| Crystal | Case | Theory | Remark | Result |
|---|---|---|---|---|
| clean Ge(001)-(2×1) under −3.0% biaxial strain | reaction SiH2Cl2(g) → SiHCl2* + H* (dissociative adsorption) at the two atoms of one dimer (bare Ge and bare Ge), cell cross-section 2.41 nm² parallel to the surface | r²SCAN+rVV10 | - | interatomic distance of the newly created Si-Ge bond in the reaction product 2.37 angstrom; interatomic distance of the newly created H-Ge bond in the reaction product 1.54 angstrom |
| amorphous 1:3:6 indium-gallium-zinc oxide | metal atom (of those within 4 Å) whose 1s level changes most at an O vacancy (charge +2) | LAK ΔSCF on r²SCAN geometries | not checked against measurements; a learned potential made the glass; without the cell's charged background, about 0.2 eV higher per unit of positive charge; some sites aren't minima in HSE06; some sites include a lasting rearrangement of the glass | average Zn 2p binding energy shift for 12 sites occupied by Zn, with respect to the Zn average in the defect-free film 0.46 eV; minimum Zn 2p core-level binding-energy shift over 12 Zn sites (relative to the Zn mean in the defect-free film) -0.66 eV; highest Zn 2p core-level shift among 12 Zn sites, relative to the mean Zn 2p binding energy of the defect-free film 1.11 eV; average Zn 2p binding energy shift of the 9 Zn atoms coordinated by 3 O, with respect to the Zn average in the defect-free film 0.65 eV; average Zn 2p binding energy shift of the 3 Zn atoms coordinated by 4 O, with respect to the Zn average in the defect-free film -0.09 eV |